α-cristobalite SiO2(101) with 4.9 F per nm², etch step (*O)2SiF2 + HF(g) + HF(g) → (*O)SiF3 + *OH + HF(g) (HF breaking the Si-O back bond, with a second HF as the proton's relay; once the site has reacted with 1 HF), 1.63 nm² cell
functional: r²SCAN+rVV10
E_HOMO of the reacted slab (E_vac = 0, any gas product removed): -9.11 eV
lowest unoccupied eigenvalue of the reacted slab, referenced to the vacuum level, with no gas-phase products present: -2.25 eV
change in perpendicular dipole moment per cell from the starting surface to the end of the step (positive towards the vacuum, any evolved gas removed): 0.03 e Å

H-terminated Si(111) (one H per surface Si atom), etch step (*Si)3Si(NH2) + HCl(g) → (*Si)2SiCl(NH2) + *SiH (HCl breaking the Si-Si back bond), 1.15 nm² surface cell
functional: r²SCAN+rVV10
remark: its k-points omit Γ, so the gap may be too wide
highest occupied orbital energy of the initial slab on the absolute vacuum scale: -4.80 eV
position of the slab's lowest empty level prior to reaction, with the vacuum level set to zero: -3.37 eV